{"formula": "Pd4BH3(100) surface", "sg": "Pbam", "xc": "DFT-r2SCAN", "surface energy per unit area [J/m^2]": 0.8}
{"formula": "CsB2PO6", "sg": "Pna21", "case": "(010) surface", "xc": "DFT-r2SCAN", "surface energy per unit area [J/m^2]": 0.3}
{"formula": "Mo6OsGe", "sg": "Pm-3", "case": "(211) surface", "xc": "DFT-r2SCAN", "surface energy per unit area [J/m^2]": 2.8}
{"formula": "TlNbI3Br2Cl(1-10) surface", "sg": "P1", "xc": "r2SCAN+rVV10", "surface energy per unit area [J/m^2]": 0.2}
{"formula": "LiCaCuSiS4(110) surface", "sg": "Pc", "xc": "DFT-r2SCAN", "surface energy per unit area [J/m^2]": 0.4}
{"formula": "Cs2RbFeF6(100) surface", "sg": "Fm-3m", "xc": "r2SCAN+U", "surface energy per unit area [J/m^2]": 0.4}
{"formula": "W2Se7(0001) surface", "sg": "P3", "xc": "r2SCAN+rVV10", "surface energy per unit area [J/m^2]": 0.1}
{"formula": "thallium metaphosphate(102) surface", "sg": "P212121", "xc": "DFT-r2SCAN", "surface energy per unit area [J/m^2]": 0.2}
{"formula": "chalcopyrite lithium gallium telluride(101) surface", "xc": "r2SCAN+rVV10", "surface energy per unit area [J/m^2]": 0.5}
{"formula": "SnSb2", "sg": "P-3m1", "case": "(0001) surface", "xc": "r2SCAN+rVV10", "surface energy per unit area [J/m^2]": 0.5}
{"formula": "CaZnAlSbO6(210) surface", "sg": "P42/n", "xc": "DFT-r2SCAN", "surface energy per unit area [J/m^2]": 1.6}
{"formula": "beta-NaFeO2-type zinc germanium nitride(120) surface", "xc": "DFT-r2SCAN", "surface energy per unit area [J/m^2]": 1.9}